Computed values

compound & symmetry & case & theory & remark & result \\
\hline
NiHoSrH$_5$ & P2$_1$3 & - & r²SCAN & - & mean atomic volume 12 Å³/atom \\
CaSrNaGeN$_3$ & C2/m & - & r²SCAN & - & calculated band gap 2.5 eV \\
V$_3$Nb$_4$AlO$_{16}$ & Pmm2 & - & r²SCAN+U & - & mean atomic volume 11 Å³/atom \\
AlMoB$_2$O$_6$ & R$\bar{3}$ & - & r²SCAN+U & - & frequency of the lowest Γ-point optical mode 272 cm^-1 \\
In4Bi3 & P21/m & - & r²SCAN+rVV10 & - & bulk modulus B$_0$ 46 GPa \\
AuKS(110) & Ccc2 & - & r²SCAN & - & surface energy γ 0.3 J m⁻² \\
zinc blende InP & - & wavelength: 670, thickness: 2000, diameter: 20, bias: 3, gap: HSE06, bands: semilocal, shift: 0.35 & HSE06, with r²SCAN's spin-orbit correction and a shift set by hand & with an input set by hand & calculated photodiode band gap 1.68 eV \\
Co$_5$V$_3$TiScLi$_3$Ge$_5$ & Cm & - & HSE06 & - & calculated band gap 1.4 eV \\